First-principles data

r2SCAN-D4//ωB97X-D3(BJ) run on gas-phase dissociative ionization e⁻ + Hmmp → CH3OCH2C(CH3)OH + CH3⁺ + 2 e⁻, parent molecule: 1-methoxy-2-methyl-2-propanol finished: 0 K thermochemical threshold energy = 13.35 eV